{"formula": "blue gold (AuIn₂)", "case": "(110) surface plane, half a plane of AuIn₂ termination above AuIn₂", "xc": "r2SCAN", "work function Φ [eV]": 4.18}
{"formula": "tetragonal LaBiCu₂O₂S₂", "sg": "P4mm", "case": "lanthanum-site zirconium (Zr_{La}), at the chemical potential limit most favorable to the defect", "xc": "r2SCAN with HSE06 band edges", "formation energy (charge +1, Fermi level at VBM) [eV]": 0.96, "formation energy (charge 0, Fermi level at VBM) [eV]": 2.38}